DFT results

## first intermediate in the aqueous cleavage of the Hf-O bond of HfF3-OSi(OH)3 (a cluster model of a silicate of Hf) by HCl, 3 further explicit waters, etchant at 1 mol/L, its parts already together, a path on which the metal first binds the new group; at this point: with the bond whole and a new group other than water on the metal
B3LYP-D4/C-PCM results
hafnium–oxygen separation along the bond to the leaving group: 2.037 Å
new-bond length d(Hf–Cl): 2.508 Å
bond angle between the newly attached and departing groups: 92 °

## an intermediate of the gas-phase ligand exchange HfH2(CH3O)2 + BH3 → HfH3(CH3O) + BH2OCH3, singlet, with both the old and the new bonds
ωB97X-D3(BJ) results
Hf–O separation for the bond that undergoes scission in the reaction: 2.18 Å
Mayer bond order of the reaction's scissile Hf–O bond: 0.46
B–H separation for the bond that undergoes scission in the reaction: 1.27 Å
Mayer bond order of the reaction's scissile B–H bond: 0.73
separation of the hafnium and hydrogen atoms between which the reaction forms a bond: 2.18 Å
MBO(Hf–H) for the bond formed during the reaction: 0.25